First-principles data

According to transition-state theory on rev-vdW-DF2//r2SCAN+rVV10, the reaction La-O-H* + InMe3 → La-O-InMe2* + CH4 (next cycle's ligand exchange; following O-H* + LaCp3 → O-La(C5H5)2* + CpH and then O-La(C5H5)2* + H2O → O-La(C5H5)(OH)* + CpH and then O-La(C5H5)(OH)* + H2O → O-La(OH)2* + CpH; the grafted La is bonded to two O and two OH of the surface) on α-cristobalite SiO2(101) with a single-silanol density of 4.9 nm⁻² (1.63 nm² surface cell) (remark: r2SCAN+rVV10 missed its lab check on barriers; a higher saddle may lie on the way; the reference surface relaxed to a lower form; the starting fragment isn't quite the equation's) has a log10 of the reaction rate per free site (s⁻¹) from the gas phase at 1 Torr and 200 °C of 2.7, a log10 of the reaction rate per free site (s⁻¹) from the gas phase at 1 Torr and 300 °C of 2.3, a log10 of the reaction rate per free site (s⁻¹) from the gas phase at 1 Torr and 400 °C of 2.0, a log10 surface reaction rate constant (s⁻¹, from the adsorbed state, 100 °C) of 1.5, a log10 surface reaction rate constant (s⁻¹, from the adsorbed state, 200 °C) of 3.6 and a log10 surface reaction rate constant (s⁻¹, from the adsorbed state, 300 °C) of 5.0.